Computed values

* hydroxyl-terminated wurtzite ZnO(0001) with bridging OH at a surface density of 5.6 nm⁻², N atom (in C6H16NSi; bonded to 2 C and Si) of reacted SiH3(NiPr2) (split into C6H16NSi (on O) and H (on Zn)), 0.92 nm⁻² coverage: r2SCAN ΔSCF on r2SCAN+rVV10 geometries (remark: its lab check passed, but had no case like this; the slab has an unscreened polarization field; the slab's own field lowers the top's lines by roughly 0.2 eV against the substrate's; other products may be lower) N 1s core-level binding energy (CLBE, from the surface's pre-adsorption vacuum level, aligned to one measured peak) 401.59 eV
* solid Ca(C13H22N)2 (C13H22N has SMILES Cc1c(C)c(CCN(C)C)[c-](C)c1C), hypothetical R-3c molecular crystal with 6 formula units in the primitive cell, packing taken from the Ba analog: rev-vdW-DF2 D_calc 1.157 g/cm^3, lattice constant a 17.119 Å, lattice constant c 43.246 Å
* gaseous Hf(NMe2)(OMe), name: (dimethylamido)(methoxo)hafnium: binary-encounter-Bethe (BEB) theory on G0W0 levels//ωB97X-D3(BJ) (remark: not checked against measurements) total electron-impact ionization cross section at 50 eV 19.1 Å², total electron-impact ionization cross section at 70 eV 19.7 Å², total electron-impact ionization cross section at 100 eV 18.9 Å², total electron-impact ionization cross section at 200 eV 14.8 Å², total electron-impact ionization cross section at 500 eV 8.61 Å², total electron-impact ionization cross section at 1000 eV 5.21 Å²
* one magnesium atom on an unsupported 1H-WSe2 monolayer with two neighbouring selenium vacancies on the upper side, adsorption from the upper side, 79 sheet atoms per supercell: r2SCAN+rVV10 HOMO energy relative to the vacuum level on the atom's side -4.62 eV, absolute LUMO level on the vacuum scale, atom side -4.01 eV
* freely suspended single-layer graphene, one impact of a neutral 5 eV Cl atom, incident along the normal, aimed at a point 0.1 Å from the highest C atom, on a line that passes 0.10 Å from C at the top and 1.36 Å from C at the top, slab at 0 K, depths below the host's highest atom, negative above it: r2SCAN molecular dynamics (remark: one trajectory, not a mean) slab kinetic energy at 104.2 fs 2.38 eV, slab kinetic energy at 145.7 fs 2.43 eV
* Ta(110) with 0.8 F/nm² on the terrace, etch step *TaOF + *F → TaOF2(g) (the Ta is an adatom, and takes F from the terrace), surface unit cell of 1.23 nm²: r2SCAN+rVV10 (remark: not checked against measurements; its electronic state is in doubt; the open-shell product is less sure; the product is barely a minimum) desorption energy (E_des) of the gas-phase product 4.52 eV
* gaseous HNiPr2, name: diisopropylamine: binary-encounter-Bethe (BEB) theory on G0W0 levels//ωB97X-D3(BJ) (remark: not checked against measurements) peak position of the electron-impact ionization cross section 74 eV
* an N vacancy with added F near the interface of h-BN on monolayer WSe2, 1.9 Å into the h-BN from interface 1: HSE06+D3(BJ) (remark: one site in one model; includes a wider rearrangement of the stack; its depth differs with its charge; not checked against measurements) binding energy (positive if bound) relative to interstitial F 3.3 Å into the h-BN (Fermi level at mid-gap of monolayer WSe2) 3.14 eV, binding energy (positive if bound) relative to interstitial F 3.3 Å into the h-BN (Fermi level at the CBM of monolayer WSe2) 3.06 eV
* 4H-SiC, N-for-C substitution neighboring a Ti-for-Si substitution, most stable configuration of each charge state: HSE06 (remark: not checked against measurements) transition level ε(+/0) measured from the VBM 2.18 eV, dε(+1/0)/dP, referenced to the VBM 12 meV/GPa, pressure dependence of the (+1/0) level depth below EC, d(EC − ET)/dP -10 meV/GPa
* amorphous indium gallium zinc oxide with an atomic ratio of In:Ga:Zn = 1:3:2, O atom (of a hydroxyl; neighbours In at 2.09 Å (which has 5 O), In at 2.16 Å (6 O); H at 0.986 Å; 0.99 Å from the defect) at interstitial H (charge +1; as a hydroxyl; nearest metals Ga at 2.4 Å, In at 2.5 Å, In at 2.5 Å, Zn at 2.7 Å and Ga at 2.9 Å): LAK ΔSCF on r2SCAN geometries (remark: a learned potential made the glass; without the cell's charged background, about 0.2 eV higher per unit of positive charge) O 1s XPS binding energy shift vs. the mean over O atoms in the defect-free film 1.29 eV
* BAs (F-43m) with C on 6.25% of the As sites (2.3×10²¹ cm⁻³), periodic array of neutral dopants, at the undoped r2SCAN lattice, no spin-orbit coupling: HSE06 on r2SCAN geometries (remark: not checked against measurements) doping-induced valence band edge shift (aligned at the host cores) 0.208 eV, unfolded spectral weight of the valence band maximum 96 %, C-projected weight of the valence-band edge 3.5 %, dopant-induced CB edge shift (host-core reference) 0.138 eV, CBM spectral weight 98 %, atom-projected weight of C at the conduction band edge EC 0.5 %
* reaction intermediate of HF attack, with H3O⁺, on the Si-Ge bond of the SiGe model cluster SiH2(OH)-GeH3 in water, 3 further explicit waters, etchant at 1 mol/L, its parts already together, associative path; at this point: adduct: B3LYP-D4/C-PCM Si–Ge distance to the leaving group 2.497 Å, internuclear separation R(Si–F) of the new bond 1.852 Å, angle between the newly bound group and the leaving group at the reaction center 180 °